Computed values

## SiC3 (P-4m2)
GW (G₀W₀@PBE) results
calculated energy gap: 2.19 eV

## InGaS2, ultrathin sheet, two layers, parallel, S over In
PBE+rVV10L results
calculated energy gap: 1.39 eV

## InGa2AlAs4 (Pm)
HSE06@PBE results
calculated energy gap: 0.94 eV

## PbBr2 (lead(II) bromide), ultrathin sheet, two layers, parallel, Br over Pb
r²SCAN results
calculated energy gap: 3.13 eV